DFT results

Formula, Symmetry, Theory, Electron m* at 3° relative to the a axis [m₀], Electron effective mass along [010] [m₀], Electron mass 3° off the ab-plane normal [m₀]
TlN2F, Cm, r2SCAN+rVV10, 0.35, 0.87, 1.2